With LDA, we obtain for YZnSn2 [P4/nmm] an electronic DOS in a window of about ±0.2 eV centered on the Fermi energy of 0.419 states/eV per atom. Calculations on Co3AgAl4 [P4/mmm] (at 6 GPa) with HSE06 (remark: doubtful: the k-mesh, or the interpolation on it, may be too coarse) yield an electronic DOS in a window of about ±0.2 eV centered on the Fermi energy of 0.268 states/eV per atom. Calculations on ordered BaZnGe0.5Sn0.5 [P-6m2] with LAK yield an electronic DOS in a window of about ±0.2 eV centered on the Fermi energy of 0.209 states/eV per atom. With r²SCAN, we obtain for VWAs2 [Pmc2_1] an electronic DOS in a window of about ±0.2 eV centered on the Fermi energy of 0.577 states/eV per atom, a Voigt–Reuss–Hill shear modulus of 91.37 GPa, a Hill-averaged Young's modulus of 232.0 GPa, a Poisson's ratio (Voigt–Reuss–Hill average) of 0.270, a longitudinal wave velocity of the polycrystalline aggregate of 5.341 km s⁻¹ and a transverse sound velocity v_t of the polycrystalline aggregate of 3.000 km s⁻¹.